Computed values

With r²SCAN+SOC, we obtain for SrCo2AsP in I4mm a magnetocrystalline anisotropy coefficient of -0.22 MJ/m³ and a MCA energy of -0.060 meV per magnetic atom.
With r2SCAN, we obtain for ZrFeRuSn in F-43m a DOS at the Fermi level of 0.49 per eV per atom and a bare linear specific-heat coefficient γ_b of 4.60 mJ/(mol K²).
With r²SCAN+SOC, we obtain for free carriers (electrons) in Sr8Cu3In4N5 in Immm (remark: The undoped crystal's own electrons and holes change the coefficient by 10 μV/K or more up to 10²¹ per cm³ at 300 K, up to 10²¹ at 600 K and up to 10²¹ at 900 K, and the second set's often at heavier doping and lower temperature too. Those values, of which some even have their sign reversed, hang on the overlap, and on giving electrons and holes the same relaxation time. r2SCAN can close a real gap) a Seebeck coefficient S at T = 900 K and doping concentration 1e+18 cm⁻³ of 8 uV/K, a Seebeck coefficient S at T = 900 K and doping concentration 1e+19 cm⁻³ of 8 uV/K and a Seebeck coefficient S at T = 900 K and doping concentration 1e+20 cm⁻³ of 7 uV/K.
Calculations on tetragonal NbP(001) grown on hexagonal Pt2Ge(10-11) with r²SCAN+rVV10 (remark: the work of separation and contact potential missed their lab checks) yield a work per unit area to separate the interface into two free surfaces of 2.85 J/m2 and a work function difference (NbP minus Pt2Ge) of -0.54 eV.
With r²SCAN+SOC, we obtain for Cr2Ni9Ge in P4/mmm an orbital magnetic moment of chromium with spins along c of 0.007 μ_B and a m_L(Cr) with spins along the a direction of 0.006 μ_B.
Calculations on F-terminated diamond(110) contacted by YIn with r²SCAN with HSE06 band edges (remark: this method failed its lab check) yield a barrier height Φ_Bn of 2.21 eV.
Calculations on the 197Au Mössbauer effect in AgAuSbTe3 in P21/m with r²SCAN+rVV10 yield a gold quadrupole splitting Δ of -3.01 mm/s, an EFG V_zz (Au) of -25.1 ×10²¹ V/m² and a gold electric field gradient (EFG) asymmetry parameter of 0.90.
Calculations on Bi2TeI in R-3m with r²SCAN+SOC (remark: The undoped crystal's own electrons and holes change the coefficient by 10 μV/K or more up to 10²⁰ per cm³ at 300 K, up to 10²⁰ at 600 K and up to 10²¹ at 900 K, and the second set's often at heavier doping and lower temperature too. Those values, of which some even have their sign reversed, hang on the overlap, and on giving electrons and holes the same relaxation time. r2SCAN can close a real gap. HSE06 gives these bands no gap) yield a Seebeck coefficient S of the undoped material at 300 K of -8 uV/K and a Seebeck coefficient S of the undoped material at 900 K of -4 uV/K.
Calculations on Tl2Ba3SrCu2HgO10 in I4mm with r²SCAN+U yield an EFG V_zz (Hg) of -79.0 ×10²¹ V/m² and a mercury electric field gradient (EFG) asymmetry parameter of 0.00.
With r2SCAN, we obtain for rock-salt MnO in Fm-3m an energy width of the spin-wave spectrum of 41 meV, a maximum spin-wave velocity of 16 km/s and a velocity of the slowest spin waves of 10 km/s.
Calculations on a barium-on-indium antisite in Ba3In2O6 in I4/mmm (Δμ at the growth limit of lowest defect ΔH_f) with r²SCAN with HSE06 band edges (remark: further charges may be stable) yield a defect formation energy at the valence band maximum (q = -1) of 2.94 eV.
With r²SCAN+SOC, we obtain for Zr3Mn2In3 in P-62m an orbital magnetic moment of zirconium with spins along c of -0.023 μ_B, an orbital magnetic moment of manganese with spins along c of 0.004 μ_B, a m_L(Zr) with spins along the a direction of -0.022 μ_B and a m_L(Mn) with spins along the a direction of 0.003 μ_B.
Calculations on Ce2(CN2)NCl in Cmmm (600 K) with r2SCAN yield a lattice thermal conductivity κ_L of an individual 100 nm crystallite along the a axis of 1.2 W/mK, an intragranular κ_lat along the b axis (grain size 100 nm) of 1.4 W/mK and a lattice contribution to the thermal conductivity along c within one grain of size 100 nm of 2.3 W/mK.
With r2SCAN, we obtain for Sr3B2S6 in C2/c a Froehlich coupling parameter of the electron polaron of 3.44, a polaron binding energy for electrons of 106 meV and a polaron effective mass m*_p (electron) of 3.6 m₀.
With r²SCAN+rVV10, we obtain for Ba2CoIr in R3m an EFG V_zz (Ir) of 10.4 ×10²¹ V/m² and an iridium electric field gradient (EFG) asymmetry parameter of 0.00.
Calculations on Ru2Rh5Pt2 in P-1 with r2SCAN yield an EFG V_zz (Pt) of 1.07 ×10²¹ V/m² and a platinum electric field gradient (EFG) asymmetry parameter of 0.87.
Calculations on SrAg4Sb2 in R-3m with r²SCAN+SOC (remark: The undoped crystal's own electrons and holes change the coefficient by 10 μV/K or more up to 10²¹ per cm³ at 300 K, up to 10²¹ at 600 K and up to 10²¹ at 900 K, and the second set's often at heavier doping and lower temperature too. Those values, of which some even have their sign reversed, hang on the overlap, and on giving electrons and holes the same relaxation time. r2SCAN can close a real gap. HSE06 gives these bands no gap) yield an intrinsic S at T = 300 K (DOS scattering model) of 2 uV/K.
Calculations on Ta6WFe in I4/mmm with r²SCAN+SOC yield a magnetocrystalline anisotropy coefficient of 0.051 MJ/m³ and a MCA energy of 0.043 meV per magnetic atom.
With r2SCAN, we obtain for GaN(0001) contacted by GdB2 an interfacial energy per unit area (γ_int) of -0.18 J/m2.
With r²SCAN with HSE06 band edges, we obtain for an antimony atom occupying a germanium lattice site in α-Ga4GeO8 in C2/m (Δμ at the growth limit of lowest defect ΔH_f) (remark: further charges may be stable) a formation energy for E_F in the middle of the band gap of -0.59 eV.
With r2SCAN, we obtain for Co8PdS8 in Fm-3m (remark: The state that began with all its spins parallel has lost its moments, and lies 3.9 meV per spin above this order in r2SCAN, which is far less than parallel spins do in the model. So its spins don't follow the model, and none of these values can be relied on) a T_CW of -451 K.
With r2SCAN, we obtain for MgNiPt2 in P4/mmm an EFG V_zz (Pt) of 7.17 ×10²¹ V/m² and a platinum electric field gradient (EFG) asymmetry parameter of 0.90.
Calculations on Tl2CdGeTe4 in I-42m with r²SCAN+rVV10 yield an rms vibrational amplitude of thallium in the c direction at 298 K of 0.183 Å, a root-mean-square displacement of thallium perpendicular to the c axis at 298 K of 0.206 Å, an rms vibrational amplitude of cadmium in the c direction at 298 K of 0.113 Å, a root-mean-square displacement of cadmium perpendicular to the c axis at 298 K of 0.180 Å, an rms vibrational amplitude of germanium in the c direction at 298 K of 0.106 Å and a root-mean-square displacement of germanium perpendicular to the c axis at 298 K of 0.130 Å.
Calculations on Ti4Zn5Ga2 in P2/m with r2SCAN yield a T_CW of 127 K.